Within r2SCAN on r2SCAN+rVV10 geometries, a surface F atom (bonded to Al, and to Zr of the adsorbate; 0.3 Å above the adsorbate-free surface's top heavy atom) beside intact adsorbed ZrCl4 on F-terminated amorphous Al2O3 (7.2 F nm⁻²) (at a coverage of 0.90/nm²) (remark: one small patch, and a learned potential made the glass; the surface is metastable, as it has a lower form; a bond of the surface opens) is found to have a net Bader charge of the fluorine atom in the ground state of -0.81 e and a final-state partial charge on F from Bader analysis, including the charge of the core hole of -0.04 e.